bare W(110), Mo(CO)6 adsorbed on a full inhibitor layer of benzenethiol (bound by PhSH → C6H5* + S* + ½ H2; 2.0 per nm²), 1.48 nm² cell by transition-state theory on r²SCAN+rVV10 (remark: not checked against measurements; with estimated vibrations) → log10 of the rate constant of molecular desorption in s⁻¹ (150 °C) 12.0